## Sr(N3)2 (I422)
an optimally tuned hybrid (PBE-based) results
optimally tuned short-range exact-exchange fraction: 40.2 %
spread of the WF selected for tuning: 2.49 Å²

## GeSi2O6 (P4_32_12)
an optimally tuned hybrid (PBE-based) results
optimally tuned short-range exact-exchange fraction: 35.9 %
spread of the WF selected for tuning: 1.27 Å²

## SrAl2Te4 (I422)
an optimally tuned hybrid (PBE-based) results
optimally tuned short-range exact-exchange fraction: 36.6 %
spread of the WF selected for tuning: 2.97 Å²

## LaP3O9 (lanthanum metaphosphate) (C222_1)
an optimally tuned hybrid (PBE-based) results
optimally tuned short-range exact-exchange fraction: 37.2 %
spread of the WF selected for tuning: 1.00 Å²

## RbCuO (Cmcm)
an optimally tuned hybrid (PBE-based) results
optimally tuned short-range exact-exchange fraction: 26.3 %
spread of the WF selected for tuning: 1.07 Å²

## Tl3BaCl5 (P4/nmm)
an optimally tuned hybrid (PBE-based) results
optimally tuned short-range exact-exchange fraction: 40.9 %
spread of the WF selected for tuning: 1.89 Å²

## ordered GaAs0.5P0.5 (P3m1)
an optimally tuned hybrid (PBE-based) results
optimally tuned short-range exact-exchange fraction: 26.6 %
spread of the WF selected for tuning: 3.30 Å²

## RaSr2TeO6 (R3m)
an optimally tuned hybrid (PBE-based) results
optimally tuned short-range exact-exchange fraction: 25.7 %
spread of the WF selected for tuning: 1.70 Å²